DFT results

compound; space group; method; remark; electron effective mass m* [m_e]
Ba2AlO3Cl; P4/nmm, no. 129; DFT (r2SCAN); -; 0.59
scheelite lutetium niobate; -; AM05; -; 2.09
Rb2SiF2Cl4; C2/m, no. 12; WC; -; 0.61
Al7P4Sb2As; P1, no. 1; BEEF-vdW; doubtful; 0.34
Mg2CdZn3Te6; P3m1, no. 156; optB86b-vdW; -; 0.10
WMoSe2S2; P1, no. 1; HLE17; doubtful; 0.76
BeCd3SeTe3; P3m1; DFT (PBEsol); -; 0.09
LiBC4As4; P-43m, no. 215; DFT (PBEsol); -; 5.28
Ag4Zr2Se3S3; Cm, no. 8; DFT (r2SCAN); -; 1.14
P4SeS; P-1, no. 2; r2SCAN+rVV10; doubtful; 0.25
MgZn7S8; P3m1, no. 156; DFT (r2SCAN); -; 0.21
NaHgSbSe4; I-4; HSE12s; -; 0.34
Al5P2As2N; R3m, no. 160; DFT (r2SCAN); -; 0.20
Y2O2Te (yttrium oxytelluride); P-3m1, no. 164; r2SCAN-L; -; 0.65
Zr3Si4C7; R3m, no. 160; hybrid DFT (HSE06); -; 0.56
AgCu3O2; P2; PBEsol+D3; doubtful: the gap is so narrow that the bands may be inverted; 0.93
Cd4MgS5; R3m, no. 160; TASK; -; 0.24
Zn5S2SeTe2; I-4m2, no. 119; DFT (PBEsol); -; 0.11
ZrSi5N8; R-3m, no. 166; DFT (PBEsol); -; 0.47
Bi4Al3GaO12; P-1, no. 2; DFT (r2SCAN); -; 0.49
Bi3SbSe3Te3; R3m, no. 160; r2SCAN+D3(BJ); -; 0.19
Ga2Al2NP3; C2, no. 5; DFT (r2SCAN); -; 0.24
ZnIn3AsTe4; P1, no. 1; PBEsol+D3(BJ); -; 0.06
ZnGeN2 (zinc germanium nitride); R-3m, no. 166; DFT (PBEsol); -; 0.42